Calculated properties

At the optB88-vdW on rev-vdW-DF2 geometries level, an ordered monolayer of the carboxylic acid C8H8O2 (R-COOH → RCOO* + ½ H2, R = benzyl) on unfunctionalized RuAl(110) (molecular coverage 3.19 nm⁻², 2 per periodic cell) (remark: this kind of calculation missed its lab check; r2SCAN+rVV10's magnetism here may be an artefact; such changes were mostly too negative; noisy by about 0.05 eV; a ring has leant over, and binds through its carbons) shows a ΔWF upon coating of -1.21 eV.

According to r2SCAN+rVV10 on rev-vdW-DF2 geometries, an ordered monolayer of the phosphonic acid C12H24F3O3P (R-PO(OH)2 → RPO3H* + ½ H2, R = 12,12,12-trifluorododecyl) on bare Pt(111) (3.75 molecules per nm², 1 per cell) (remark: this kind of calculation missed its lab check; such changes were mostly too negative) has a ΔWF upon coating of -0.79 eV.

At the optB88-vdW on rev-vdW-DF2 geometries level, an ordered monolayer of the thiol C7H8S (R-SH → RS* + ½ H2, R = benzyl) on bare Rh(111) (4.6 molecules per nm², 2 per cell) (remark: this kind of calculation missed its lab check; such changes were mostly too negative; noisy by about 0.05 eV) shows a ΔWF upon coating of -1.59 eV.

At the BEEF-vdW on rev-vdW-DF2 geometries level, an ordered monolayer of the phosphonic acid C6H7O3P (R-PO(OH)2 → RPO3H* + ½ H2, R = phenyl) on pristine (111) facet of Ni (molecular coverage 3.85 nm⁻², 2 per periodic cell) (remark: this kind of calculation missed its lab check; such changes were mostly too negative) shows a ΔWF upon coating of -1.69 eV.